Calculated properties

When CuSrSb in P6_3/mmc, no. 194 is calculated with WC, the energy of formation is -0.7 eV per atom.